PBE0-D3(BJ) on r2SCAN+rVV10 geometries gives one N2 molecule in densified amorphous SiO2 (remark: not checked against measurements; the glass is a bond-switching model) a gas permeation barrier, taken as the maximum insertion energy along the easiest path through the glass with respect to the free gas (median of 5 supercells) of 2.14 eV and a 5-cell median of the bottleneck energy on the easiest diffusion path through the glass, relative to the most stable site of 2.03 eV. PBE0-D3(BJ) on r2SCAN+rVV10 geometries gives one CH4 molecule in Si4O5N2 (amorphous) (single-cell bottleneck in a ring containing 6 silicon, 3 nitrogen and 3 oxygen atoms, center-to-nearest-atom distance 1.97 Å in the pristine glass, closest approach 1.89 Å between H and O) (remark: not checked against measurements; a learned potential made the glass) a permeation barrier (highest point on the lowest-barrier path through the glass, relative to the free gas) of 2.23 eV and an energy barrier for diffusion along the easiest path through the glass (highest point minus lowest-energy site) of 2.55 eV.